Within LDA, a (110) film of ScTaGaAl (around 7 Å in thickness, indices relative to the ordered structure's axes, outermost Al exchanged for In) is found to have a DOS near EF (about ±0.2 eV) of 0.910 states/eV per atom.

Within r2SCAN+D3(BJ), WMoSe2Te2 (space group Pmn2_1, no. 31) is found to have a theoretical energy gap of 0.00 eV.

Within MS2, HfN(10-10) (space group P6_3/mmc, no. 194) (5.5 Å thick) (remark: doubtful) is found to have a DOS near EF (about ±0.2 eV) of 0.297 states/eV per atom.

Within vdW-DF2, LuS(10-10) (space group P6_3/mmc, no. 194) (15.7 Å thick) is found to have a theoretical energy gap of 0.00 eV.

Within MACE-MPA-0 (machine-learned potential), Ga2AlAs3(010) (space group Cm, no. 8) (6.0 Å thick) is found to have a surface energy γ of 0.63 J/m2.

Within PBEsol, AuIn2Ag2 (space group Fmm2, no. 42) is found to have a volume of 19.4 A^3/atom.

A sheet of MgPbO2 (space group P4mm) (4 layers) was studied in LDA, where its theoretical energy gap equals 1.39 eV.

A sheet of WMoSe4 (space group Pmmn, no. 59) (2 ML) was studied in optB88-vdW, where its cleavage energy Ecl equals 0.43 J/m2.

Within PBE, a sheet of SnSb2Se2Te2 (remark: doubtful) is found to have a hole effective mass (harmonic mean over directions) of 0.430 m0.

Within PBEsol, NbCu2 (space group Fd-3m, no. 227) is found to have a DOS near EF (about ±0.4 eV) of 1.288 states/eV per atom.

TaNbW2(001) (space group C2/c, no. 15) (9.2 Å thick) was studied in LDA (remark: doubtful: it includes the strain energy of another functional's geometry), where its surface energy γ equals 3.30 J/m2.

A neutral vacant aluminum site in AlN (space group I4/mmm, no. 139) (-2% biaxial strain in the (001) plane, 32-atom supercell) was studied in PBE, where its average outward displacement of the defect's nearest neighbors equals 0.081 Å and its max. displacement of host atoms equals 0.110 Å.